With r2SCAN+rVV10, we obtain for the reaction Mg-O-H* + ZnEt2 → Mg-O-ZnEt* + C2H6 (next cycle's ligand exchange; following O-H* + MgCp2 → O-Mg(C5H5)* + CpH and then O-Mg(C5H5)* + H2O → O-Mg(OH)* + CpH; the grafted Mg is bonded to two O and one OH of the surface) on α-cristobalite SiO2(101) with 4.9 single silanols per nm² (1.63 nm² cell) (remark: the starting surface has a lower form) an ε_HOMO of the starting slab relative to the vacuum level of -7.20 eV and a lowest unoccupied energy level of the starting slab with respect to vacuum of -1.58 eV.

With r2SCAN, we obtain for an O atom (bonded to 4 Ga; 3.18 Å from the defect) at interstitial H (charge +1; as a hydroxyl; nearest metals Ga at 2.3 Å, Ga at 2.4 Å, Ga at 2.7 Å, Ga at 2.9 Å and Ga at 3.1 Å) in amorphous GaZnO_x (Ga/Zn = 5/1) (remark: not checked against measurements; a learned potential made the glass; without the cell's charged background, about 0.2 eV higher per unit of positive charge; with the core hole its sign may differ) an initial-state ΔBE(O 1s) vs. the O mean in the defect-free film of 0.88 eV and an O 1s BE shift (initial state only, same atom, defective minus pristine) of -0.03 eV.

Calculations on the (Hᵢ–Al_Zr) defect complex in ordered Hf₀.₅Zr₀.₅O₂ in Pc, #7 (polar orthorhombic phase, Hf and Zr in alternate (001) planes, charge -1, spin 1/2, about C1 symmetry, nucleus: Zr with 7 O at 2.09 to 2.48 Å, with the most spin) with DD-PBE0 on HSE06 geometries (remark: hardly checked against measurements for such a metal; this charge is never the stable one; much of the isotropic part may be the PAW potential's error; the isotropic part is numerically unsure by about 3 MHz; the orbital term is left out, and may be large; the isotropic part lacks core polarization) yield a ⁹¹Zr isotropic hyperfine coupling constant of 76.3 MHz.

Calculations on a free-standing (112̄0) nanofilm (thickness 1.13 nm) of molybdenum phosphide MoP in P6̄m2, #187 (slab of 7 atomic layers, ordered O adlayer (5.6 atoms/nm²) on the top surface, 300 K, transport along [0001], projected onto atomic spheres) with r2SCAN (remark: magnetic here, unlike the bulk, perhaps spuriously; functionals differ widely on its moments) yield a G_layer/G_total (ballistic, layer 6 from the top, Mo/P) of 12.6 % and a G_layer/G_total (ballistic, layer 7 from the top, Mo/P) of 18.9 %.